Calculated properties

- half-Heusler HfNiSn (space group F-43m): PET-OMat-S+D3(BJ) (machine-learned potential) lowest q = 0 optical phonon frequency ν_opt (minus sign if imaginary) 175.6 cm^-1
- CaLaPd4As4 (space group C2/m): DFT-PBEsol theoretical bandgap energy 0.00 eV
- Zr2MoSnTe8 (space group P2/m): DFT-PBE electronic DOS in a window of about ±0.4 eV centered on the Fermi energy 0.537 states/eV per atom, spin polarization near EF 18.32 %, largest on-site spin moment 1.103 μB
- Y2STe2 (space group P-6m2): MACE-MPA-0 (machine-learned potential) elastic stiffness constant C44 8.94 GPa, Voigt-Reuss-Hill Poisson ratio ν_VRH 0.341, polycrystalline longitudinal elastic wave velocity vl 3.848 km/s, isotropic aggregate VS 1.890 km/s, Debye temperature from elastic wave velocities 193.5 K
- ordered Mg0.4Zn0.6O (space group R3m), under biaxial strain of +1.6% in the (0001) plane: PET-OMat-S (machine-learned potential) V/N 12.6 Å³/atom
- ordered Ta0.5Nb0.5N (space group P-6m2), under biaxial strain of +1.2% in the (10-10) plane: PBEsol+SOC theoretical bandgap energy 0.00 eV
- rhombohedral LN (space group R3c), uniaxially strained by -3% along [1-100]: DFT (r2SCAN) lowest q = 0 optical phonon frequency ν_opt (minus sign if imaginary) 160.8 cm^-1, mean clamped-ion dielectric constant 4.907, isotropically averaged refractive index n(λ → ∞) 2.215 [observed: unstrained LiNbO3 (R3c): electronic permittivity 4.5 (single crystal, at 1060 nm, square of refractive index at 1.06 um), refractive index 2.2 (at 1550 nm)]
- Fe5CoPtNi (space group P4/mmm): DFT-PBE (remark: doubtful: it includes the strain energy of another functional's geometry) ΔHf -0.03 eV atom⁻¹
- BiYO2Te (space group I4mm), uniaxial [100] strain of +2.4%, laterally clamped: PBE+D3(BJ) lowest q = 0 optical phonon frequency ν_opt (minus sign if imaginary) 48.40 cm^-1
- K2ZnF2Cl2 (space group I4/mmm): vdW-DF2 electron band mass 0.48 m_e
- VAl3O6 (space group Pc): PBE+U ΔHf -3.17 eV atom⁻¹
- Hf4Mo2BN (space group P-3m1), under 8 GPa: DFT-PBE theoretical bandgap energy 0.00 eV